Calculated properties

compound; symmetry; theory; result
Ba3RhBi; Pm-3m; r2SCAN+rVV10; "permittivity at 633 nm (ε1) 4.5; permittivity at 633 nm (ε2) 13"
Rb3Mo2Cl9; P63/mmc; r2SCAN+U+rVV10; Curie Weiss temperature -366 K
Ce(HCO2)3; No. 160; r2SCAN+U; mean electron mass 41.00 m_e
B5K2NaO10Zn; No. 15; DFT-r2SCAN; "mean Bader basin volume (K) 20.4 Å³; mean Bader basin volume (Na) 9.4 Å³; mean Bader basin volume (Zn) 10.9 Å³; mean Bader basin volume (B) 1.7 Å³; mean Bader basin volume (O) 17.4 Å³"
Br6CuRbTe; No. 5; r2SCAN + spin-orbit coupling; "valence spin splitting 23 meV; valence spin splitting coefficient α 0.11 eV Å; conduction spin splitting 300 meV"
Cu12Ga3Si; No. 123; DFT-r2SCAN; "elastic constant (C11) 189 GPa; elastic constant (C12) 134 GPa; elastic constant (C13) 135 GPa; elastic constant (C33) 187 GPa; elastic constant (C44) 83.2 GPa; elastic constant (C66) 85.0 GPa"
C4H6O6Zn; P21/c; r2SCAN+rVV10; "electrons per atom (filled shells, Zn 3d) 10; band centre from the valence band top (filled shells, Zn 3d) -3.87 eV; electrons per atom (filled shells, H 1s) 0.5; band centre from the valence band top (filled shells, H 1s) -6.40 eV; electrons per atom (filled shells, C 2p) 2.4; band centre from the valence band top (filled shells, C 2p) -4.80 eV"
ZnVSF5; P-1; r2SCAN+U; calculated band gap 0.47 eV
Fe2Ir3Zn; No. 123; DFT-r2SCAN; "colour CIELAB (L*) 81; colour CIELAB (a*) -3; colour CIELAB (b*) 2; colour CIELAB (C*) 3"
Ge6Ni7Sc4; No. 229; DFT-r2SCAN; bulk modulus 138 GPa
AlCo4Ge3Y2; No. 115; DFT-r2SCAN; "electrons per atom (filled shells, Ge 4s) 1.4; band centre from the Fermi level (filled shells, Ge 4s) -9.27 eV; electrons per atom (filled shells, Ge 4p) 3.1; band centre from the Fermi level (filled shells, Ge 4p) -3.46 eV"
MnFeCo2; P4/mmm; DFT-r2SCAN; "shear modulus 125 GPa; Young's modulus 311 GPa; Poisson ratio 0.25; density 8.27 g/cm³; hydrostatic bulk modulus 205 GPa; universal anisotropy index 0.29"
O6Si2W; No. 15; r2SCAN+U; "log moment slope with log volume 0.06; hydrostatic bulk modulus 111 GPa"
Cu5Zn3; No. 123; DFT-r2SCAN; "interband ε2 (0.5 eV) 53; interband ε2 (0.75 eV) 11; interband ε2 (1 eV) 4.5; interband ε2 (1.25 eV) 2.3; interband ε2 (1.5 eV) 1.3; interband ε2 (2 eV) 0.56"
NaSn2(PO4)3; R-3; DFT-r2SCAN; distance to the next valence band 0.00 eV
AgC2O6Y; No. 15; DFT-r2SCAN; "gap slope with pressure -0.7 meV/GPa; calculated gap slope with log volume 0.04 eV; calculated least direct gap slope with log volume -0.08 eV; hydrostatic bulk modulus 55.9 GPa"
Al12FeV; No. 38; DFT-r2SCAN; "electrons per atom (filled shells, V 3d) 4.3; band centre from the Fermi level (filled shells, V 3d) -1.32 eV; electrons per atom (filled shells, Fe 3d) 7.2; band centre from the Fermi level (filled shells, Fe 3d) -1.62 eV; electrons per atom (filled shells, Al 3p) 2.1; band centre from the Fermi level (filled shells, Al 3p) -4.05 eV"
Ag2BaSn2; No. 139; DFT-r2SCAN; resistivity times mean free path along worst axis 25.9 ×10⁻¹⁶ Ω m²
Cl7Fe2Rb2; No. 12; r2SCAN+U+rVV10; "electron density of states mass 14 m_e; effective density of conduction states at 300 K 1.3e+21 per cm³; distance to the next conduction band of its spin 1.09 eV; hole density of states mass 16 m_e; effective density of valence states at 300 K 1.7e+21 per cm³; distance to the next valence band of its spin 1.19 eV"
La2Rb3S6Y; No. 12; r2SCAN+rVV10; volume 29.2 Å³/atom
Al2Cl8Ti; No. 15; r2SCAN+U+rVV10; "elastic constant (C44) 7.4 GPa; elastic constant (C55) 10.3 GPa; elastic constant (C66) 6.6 GPa; elastic constant (C15) -7.0 GPa; elastic constant (C25) -0.8 GPa; elastic constant (C35) -3.7 GPa"
CuHO4P; No. 148; r2SCAN shifted to the HSE06 gap; "refractive index at long wavelengths 1.61; electronic permittivity 2.61; refractive index at 589 nm 1.64; birefringence at long wavelengths 0.025; birefringence at 589 nm 0.029; Abbe number 37"
Ti4Mo3Pt; Pmmm; DFT-r2SCAN; "width of hyperbolic range 0.00 eV; mean interband ε2 from 800 to 2500 nm 45"
B3CoCr; No. 63; DFT-r2SCAN; "mean Bader charge (Cr) 1.13 e; mean Bader charge (Co) 0.26 e; mean Bader charge (B) -0.46 e"